First-principles data

- Mo(110)-(2×1) with 0.5 ML of O in threefold hollow sites, O atom (bonded to C and Al, and to 2 Mo of the surface) of intact adsorbed AlMe2(OiPr), adsorbed at a surface density of 0.89 × 10¹⁴ per cm²: r2SCAN+rVV10 (remark: at best metastable, as a reacted form is lower) d(O–C) 1.49 Å, d(O–Al) 1.91 Å, closest O–Mo contact distance to the surface 2.29 Å, maximum O–Mo bond distance to the substrate 2.34 Å, perpendicular height above the outermost heavy atom of the adsorbate-free substrate 0.9 Å
- otherwise clean Si(001) 2×1 surface with one C atom in the nearest equivalent outermost-layer site not bonded to the site, reaction H* + H* → H2(g) (recombinative desorption) at the two atoms of one dimer (Si-H and Si-H), cell cross-section 2.36 nm² parallel to the surface: rev-vdW-DF2//r2SCAN+rVV10 (remark: r2SCAN+rVV10 missed its lab check on barriers) forward reaction barrier, Ea,fwd 2.31 eV, reverse activation barrier measured from the adsorbed final state 0.52 eV
- amorphous HfO2 with 6.7 F per nm², ligand transfer F* + SiCl2(CH3)2 → Cl* + SiFCl(CH3)2, which hands Cl to a top Hf atom (originally bonded to 5 F and 1 O), 1.19 nm² cell: r2SCAN+rVV10 (remark: one patch of a glass that a learned potential made; the surface is metastable, as it has a lower form) Bader charge of the reacting Hf atom at the transition state 2.80 e, Bader charge of the reacting F atom at the transition state -0.82 e, Bader charge of the reacting Si atom at the transition state 2.96 e, Bader charge of the reacting Cl atom at the transition state -0.71 e
- amorphous oxide with a metal composition of In:Ga:Zn = 2:3:1, Ga atom (with a share of the trapped electrons; neighbours O at 1.93, 1.95 and 1.99 Å; nearest metal Zn at 2.51 Å; 1.77 Å from the defect) at an O vacancy holding one H (charge -1; as H on metal; the missing O was bonded to 1 In, 2 Ga and 1 Zn; nearest metals Zn at 1.5 Å, Ga at 1.8 Å, Ga at 2.1 Å, Zn at 2.6 Å and In at 3.6 Å): r2SCAN ΔSCF (remark: not checked against measurements; a learned potential made the glass; metals trap two of the electrons, and in HSE06 such forms are almost never as stable as charge +1; without the cell's charged background, about 0.2 eV higher per unit of positive charge) core-electron binding energy shift ΔCEBE of Ga 2p from the Ga mean in the defect-free film -0.98 eV
- β-Si₃N₄(0001) with 6.0 OH/nm² and 6.0 NH/nm², reaction O-[C3H9Si]* + Hf(NMe2)4 → O-Hf(NMe2)3* + [C3H9Si]NMe2 (Hf(NMe2)4 = tetrakis(dimethylamido)hafnium) at a full inhibitor layer of (dimethylamino)trimethylsilane (bound by SiMe3(NMe2) + H* → SiC3H9* + C2H7N; 2.0 per nm²), cell footprint 1.50 nm²: HSE06-D3(BJ)//r2SCAN+rVV10 (remark: not checked against measurements; the slab has a lower form) reaction energy to the adsorbed products, relative to the separated reactants 1.22 eV, ΔEr for non-interacting reactants going to non-interacting products -0.75 eV
- wurtzite zinc monoxide in No. 186, N_O-F_O associate, lowest-energy configuration for each charge state: DD-r2SCAN (remark: not checked against measurements) minimum principal component of the elastic dipole tensor for q = 0 (positive = expansive) 4.5 eV, middle principal value of the elastic dipole tensor Pij at q = 0 (positive = expands the crystal) 5.0 eV, largest eigenvalue of the defect force-dipole tensor at charge 0 (positive when the defect expands the lattice) 5.6 eV
- polar orthorhombic HfO₂ (space group Pca2_1) with compensating V_O on 3.12% of O sites and Sr on 6.25% of cation sites, the dopants filling adjacent cation planes normal to the b axis in turn, σ = 0, Hf₃₀Sr₂O₆₂ supercell: r2SCAN+rVV10 average volume per cation 33.64 Å^3, average anion off-centring along the polar direction, relative to the fluorite sites 0.273 Å
- Si dangling bond (backed by two O and one Si) with added Cl near the interface of SiO2 on Si0.75Ge0.25(110) strained to Si, 1.4 angstroms inside the SiO₂ (amorphous) from interface 1: hybrid DFT (HSE06) (remark: one site in one model) total spin magnetic moment (q = 0) 0.00 Bohr magnetons, shortest bond distance from the Cl atom, to a neighbouring Si, charge state 0 2.033 Å, IAO charge of the Cl atom, charge state 0 -0.28 e